When MgAuInS2 in P21/m is calculated with r2SCAN+rVV10, the net magnetic moment μ is 0.00 μB per atom.
We ran HSE06 on ordered MnGa<sub>0.5</sub>Al<sub>0.5</sub>As<sub>2</sub>O<sub>8</sub> in C2, #5 (remark: the magnetic order is undecided) and found that its net magnetic moment μ is 0.33 μB per atom.
We ran r2SCAN+rVV10 on V<sub>2</sub>OS<sub>3</sub> in P-1, #2 (remark: the magnetic order is undecided) and found that its net magnetic moment μ is 0.33 μB per atom.
We ran r2SCAN on In<sub>3</sub>Ge<sub>2</sub> in P-3, #147 and found that its net magnetic moment μ is 0.00 μB per atom.
We ran r2SCAN+U+rVV10 on Cr3Si4O12 in P1 (remark: the magnetic order is undecided) and found that its net magnetic moment μ is 0.11 μB per atom.
We ran r2SCAN+rVV10 on ZnSnWSe<sub>5</sub> in P1, #1 and found that its net magnetic moment μ is 0.00 μB per atom.
When NaCu<sub>3</sub>Os<sub>4</sub>O<sub>12</sub> in Im-3, #204 is calculated with r2SCAN+U, the net magnetic moment μ is 0.00 μB per atom.
We ran r2SCAN on CuGaAl<sub>2</sub>O<sub>5</sub> in P2<sub>1</sub>/m, #11 and found that its net magnetic moment μ is 0.00 μB per atom.
When Hf<sub>2</sub>SnO<sub>5</sub> in P-1, #2 is calculated with r2SCAN+rVV10, the net magnetic moment μ is 0.00 μB per atom.
When layered LiCrO<sub>2</sub> in R-3m, #166 is calculated with r2SCAN+U+rVV10, the net magnetic moment μ is 0.00 μB per atom.
When LiBe4H4(BH4)5 in I-4 is calculated with r2SCAN, the net magnetic moment μ is 0.00 μB per atom.
When LiScTe2 in P-3m1 is calculated with r2SCAN+rVV10, the net magnetic moment μ is 0.00 μB per atom.
When CoPd<sub>5</sub>Ge<sub>3</sub> in Amm2, #38 is calculated with r2SCAN, the net magnetic moment μ is 0.15 μB per atom.
When Cu2WO6 in P63/mcm is calculated with r2SCAN (remark: the magnetic order is undecided), the net magnetic moment μ is 0.00 μB per atom.
We ran r2SCAN on Ga6Se in P4/mmm and found that its net magnetic moment μ is 0.00 μB per atom.
When Li4CoFeS4 in Pm is calculated with r2SCAN, the net magnetic moment μ is 0.00 μB per atom.
We ran r2SCAN+rVV10 on Zn<sub>3</sub>Sn<sub>3</sub>P<sub>4</sub> in R3m, #160 and found that its net magnetic moment μ is 0.00 μB per atom.
We ran r2SCAN on FeNi in Pmma, #51 and found that its net magnetic moment μ is 1.80 μB per atom. Experiment gives Fe0.5Ni0.5 (alloy, Fm-3m) a saturation moment per atom of 1.56 μB (single crystal, 300 K, disordered, volume magnetization).
When Pt<sub>3</sub>Zn<sub>5</sub>Sn<sub>2</sub> in P6<sub>3</sub>/mmc, #194 is calculated with r2SCAN, the net magnetic moment μ is 0.00 μB per atom.
We ran r2SCAN on Cd2Sc2O5 in P-3 and found that its net magnetic moment μ is 0.00 μB per atom.
When Mg<sub>3</sub>IrO<sub>6</sub> in Ia-3, #206 is calculated with r2SCAN, the net magnetic moment μ is 0.00 μB per atom.
When Fe2SeS2 in P-1 is calculated with r2SCAN+rVV10 (remark: the magnetic order is undecided), the net magnetic moment μ is 0.09 μB per atom.
We ran r2SCAN+rVV10 on MgZr<sub>2</sub>SnO<sub>6</sub> in P-1, #2 and found that its net magnetic moment μ is 0.00 μB per atom.
When SrTeF<sub>6</sub> in P4/nmm, #129 is calculated with r2SCAN, the net magnetic moment μ is 0.00 μB per atom.
We ran r2SCAN+rVV10 on Ni<sub>2</sub>ZrTe<sub>3</sub> in P2<sub>1</sub>/m, #11 (remark: the magnetic order is undecided) and found that its net magnetic moment μ is 0.13 μB per atom.
When rocksalt ThN is calculated with r2SCAN, the net magnetic moment μ is 0.00 μB per atom.
When Zr<sub>3</sub>O<sub>2</sub> in Pmn2<sub>1</sub>, #31 is calculated with r2SCAN, the net magnetic moment μ is 0.00 μB per atom.
When Ti<sub>3</sub>V<sub>2</sub>Mo<sub>3</sub>C<sub>8</sub> in P6<sub>3</sub>/mmc, #194 is calculated with r2SCAN, the net magnetic moment μ is 0.00 μB per atom.
When ordered AgThNTe<sub>0.5</sub>Se<sub>0.5</sub> in P4/nmm, #129 is calculated with r2SCAN, the net magnetic moment μ is 0.00 μB per atom.
When CuCoB2O5 in P21/c is calculated with r2SCAN+U, the net magnetic moment μ is 0.00 μB per atom.
We ran r2SCAN+rVV10 on GaHfF<sub>7</sub> in P-1, #2 and found that its net magnetic moment μ is 0.00 μB per atom.
We ran r2SCAN on Cu<sub>2</sub>Zn<sub>2</sub>O<sub>3</sub> in Pc, #7 and found that its net magnetic moment μ is 0.00 μB per atom.